Calculated properties

1. tetragonal CrPd14Te (No. 123): r2SCAN+rVV10 density of states within about 0.4 eV of the Fermi level 1.158 states/eV per atom, spin polarisation near the Fermi level 21.08 %, largest spin moment on one atom 3.475 μB
2. tetragonal RbKCdO2 (No. 107), (110) face, film thickness 8.5 Å: DFT-PBEsol computed smallest direct gap 1.863 eV
3. orthorhombic SrRhZn (No. 62): DFT-PBEsol volume 20.5 Å³/atom
4. hexagonal ScZr2Zn6 (No. 191), (10-10) face, film thickness 19.2 Å: vdW-DF2 (remark: doubtful: it includes the strain energy of another functional's geometry) surface energy 1.15 J/m2
5. tetragonal IrNi5Zn4 (No. 123): DFT (LDA) (remark: doubtful: it includes the strain energy of another functional's geometry) formation energy -0.24 eV/atom
6. tetragonal MgGeP2 (No. 122), manganese dopant on a magnesium site (Mn_{Mg}), 1-in-8 replacement: DFT-r2SCAN net spin moment of the cell 5.001 μB, largest spin moment on one atom 4.232 μB
7. Sc2Ru12P7 (P-6), Se substituting for P (7-fold site), 1 in 14: DFT-PBEsol substitution energy 1.76 eV
8. orthorhombic RbLiBr2 (No. 71): DFT-HSE06 computed band gap 5.39 eV
9. tetragonal CoAl3 (No. 136), neutral aluminum vacancy (V_{Al}) (2-fold site), supercell of 32 atoms: DFT-r2SCAN mean outward shift of the defect site's first shell of neighbours 0.140 Å, largest shift of a host atom 0.214 Å
10. monoclinic RbCrCl3 (No. 15): PBEsol+DMFT (remark: not the ground state) largest lasting moment of a d shell in the paramagnet 3.950 μB, largest instantaneous moment of a d shell 4.001 μB
11. trigonal Hf2ZrTaFe8 (No. 156), neutral iron antisite on the hafnium site (Fe_{Hf}) (next to 12 Fe, 3 Hf and 1 Zr), supercell of 36 atoms: r2SCAN+rVV10 density of states within about 0.4 eV of the Fermi level 0.578 states/eV per atom, spin polarisation near the Fermi level 4.79 %, net spin moment of the cell 49.93 μB, largest spin moment on one atom 3.099 μB
12. PtPd (P-6m2): DFT-HSE06 computed band gap 0.00 eV